{"formula": "low-density amorphous InGaZnO₄ (5.53 g/cm³)", "case": "O atom (bonded to 3 In; 3.48 Å from the defect) at interstitial H (charge -1; as a hydroxyl; nearest metals In at 2.6 Å, Ga at 2.6 Å, Ga at 3.1 Å, In at 3.3 Å and Ga at 3.4 Å)", "xc": "LAK on r2SCAN geometries", "remark": "such values missed their lab check; a learned potential made the glass; metals trap two of the electrons, and in HSE06 such forms are almost never as stable as charge +1", "quadrupole coupling C_Q of ¹⁷O [MHz]": 2.89}
{"formula": "amorphous 4:2:3 indium-gallium-zinc oxide", "case": "O atom (bonded to 1 In and 2 Ga; 3.06 Å from the defect) at an O vacancy holding one H (charge +1; as H on metal; the missing O was bonded to 2 In and 1 Zn; nearest metals In at 2.0 Å, Zn at 2.1 Å, In at 2.1 Å, Ga at 3.5 Å and In at 3.5 Å)", "xc": "HSE06 on r2SCAN geometries", "remark": "such values missed their lab check; a learned potential made the glass", "quadrupole coupling C_Q of ¹⁷O [MHz]": 5.74}
{"formula": "a-InGaO (In:Ga = 1:2)", "case": "O atom (bonded to 3 In; to 3 In and 1 Ga without the defect; 2.98 Å from the defect) at an O vacancy holding two H (charge +2; as one H on metal and a hydroxyl; the missing O was bonded to 1 In and 2 Ga; nearest metals Ga at 1.8 Å, In at 2.1 Å, Ga at 2.2 Å, In at 3.3 Å and Ga at 3.6 Å)", "xc": "HSE06 on r2SCAN geometries", "remark": "such values missed their lab check; a learned potential made the glass; the structure isn't a minimum in HSE06", "quadrupole coupling C_Q of ¹⁷O [MHz]": -2.55}
{"formula": "amorphous 1:2:1 indium-gallium-zinc oxide", "case": "O atom (bonded to 2 Ga and 1 Zn at 1.86 to 1.96 Å), non-defective cell, melt-quench realization 3", "xc": "HSE06 on r2SCAN geometries", "remark": "such values missed their lab check; a learned potential made the glass", "quadrupole coupling C_Q of ¹⁷O [MHz]": 5.23}
{"formula": "amorphous In-Zn oxide (In:Zn = 1:2)", "case": "O atom (bonded to 2 In and 1 Zn; 2.57 Å from the defect) at an O vacancy (charge 0; the missing O was bonded to 3 In and 1 Zn; nearest metals In at 1.2 Å, Zn at 2.1 Å, In at 2.3 Å, In at 3.1 Å and In at 3.2 Å)", "xc": "LAK on r2SCAN geometries", "remark": "such values missed their lab check; a learned potential made the glass; the structure isn't a minimum in HSE06; the sign means little, as η is near 1", "quadrupole coupling C_Q of ¹⁷O [MHz]": 3.70}